DFT results

Q: What does r²SCAN give for MgRhPdZn in F-43m, cubic?
A: The lowest optical-branch frequency at the BZ center (negative for an imaginary mode) is 161.2 cm-1.

Q: What does PBEsol give for AuNi2Si in I4/mcm, tetragonal?
A: The density of electronic states g(E) within roughly 0.4 eV on either side of the Fermi level is 0.534 states/eV per atom, the shear modulus (VRH average) is 58.02 GPa, the E_VRH is 157.8 GPa, the elastic tensor component C11 is 278.6 GPa, the elastic tensor component C12 is 126.2 GPa and the elastic tensor component C13 is 147.4 GPa.

Task: estimate the AM05 result for TiTaW2Si2 in Fmm2, orthorhombic.
Answer: density of electronic states g(E) within roughly 0.2 eV on either side of the Fermi level 0.759 states/eV per atom

Task: estimate the SevenNet-l3i5 (machine-learned potential) result for Sn7Ge6PbSi2 in Pm.
Answer: volume per atom 29.2 Å3/atom

Task: estimate the PBEsol+D3(BJ) result for CsRb3TeSe in I212121.
Answer: E_form -1.05 eV/atom

Task: estimate the PBEsol result for Ag2ZnSnS2Te2 in Fmm2 (remark: without LO-TO splitting).
Answer: maximum zone-center phonon frequency (no LO-TO splitting) 278 cm-1

Q: What does r²SCAN give for HfSc3Ta4Ga4 in I4mm, tetragonal (-3% uniaxial strain parallel to [100])?
A: The volume per atom is 18.8 Å3/atom.

Q: What does HSE06 give for Ti2Ag5Au in Cmmm, orthorhombic (remark: doubtful)?
A: The volume per atom is 17.7 Å3/atom.